An ordered alloy with Si substituting for 1 of 8 As atoms in GaAs [#216] (neutral Ga8As7Si cell of symmetry F-43m, in tension along [111], other stresses relaxed) was studied in r2SCAN, where its transverse strain perpendicular to the loading direction and to [1-10] at 15% tensile strain equals -1.9 %, its transverse strain perpendicular to the loading direction and to [1-10] at 16.6% tensile strain equals -2.0 %, its transverse strain perpendicular to the loading direction and to [1-10] at 17.5% tensile strain equals -1.9 %, its transverse strain perpendicular to the loading direction and to [1-10] at 18.8% tensile strain equals -1.9 % and its transverse strain perpendicular to the loading direction and to [1-10] at 20% tensile strain equals -1.9 %. Within r2SCAN, an ordered alloy with C substituting for 1 of 8 Al atoms in AlN [#186] (wurtzite structure, neutral Al7CN8 cell of symmetry P3m1, in tension along [0001], other stresses relaxed) (remark: run without spin, though a magnetic state lies lower at the highest stress) is found to have a transverse strain perpendicular to the loading direction and to [2-1-10] at 8.4% tensile strain of -1.3 %. Ta [#229] (under a constant hydrostatic pressure of 8 GPa, in tension along [111], other stresses relaxed, stress and strain counted from the hydrostatic state) was studied in r2SCAN (remark: past the first instability in r2SCAN), where its ε_trans along [1-10] at ε_axial = +22.5% equals -6.3 %, its ε_trans along [1-10] at ε_axial = +25% equals -6.8 %, its ε_trans along [1-10] at ε_axial = +27.5% equals -7.2 %, its ε_trans along [1-10] at ε_axial = +30% equals -7.6 %, its ε_trans along [1-10] at ε_axial = +32.5% equals -8.1 % and its ε_trans along [1-10] at ε_axial = +35% equals -8.5 %. Within r2SCAN, Ir [#225] (under a constant hydrostatic tension of 2 GPa, in tension along [100], other stresses relaxed, stress and strain counted from the hydrostatic state) (remark: past the first instability in r2SCAN) is found to have a transverse strain perpendicular to the loading direction and to [010] at 12.5% tensile strain of -2.8 %, a transverse strain perpendicular to the loading direction and to [010] at 15% tensile strain of -3.2 %, a transverse strain perpendicular to the loading direction and to [010] at 17.5% tensile strain of -3.8 %, a transverse strain perpendicular to the loading direction and to [010] at 20% tensile strain of -4.2 %, a transverse strain perpendicular to the loading direction and to [010] at 22.5% tensile strain of -4.7 % and a transverse strain perpendicular to the loading direction and to [010] at 25% tensile strain of -5.1 %. Within r2SCAN, Ge [Fd-3m] (in tension along [100], other stresses relaxed) is found to have an ε_trans along [010] at ε_axial = +30% of -5.4 %.